DFT results

Calculations on AuRbC2 (space group No. 123) with SCAN yield a calculated band gap of 2.32 eV. Calculations on Sn2Pb2SeTe3 (space group No. 160) (+1% biaxial strain in the (0001) plane, other dimensions held) with r2SCAN yield a calculated band gap of 0.61 eV.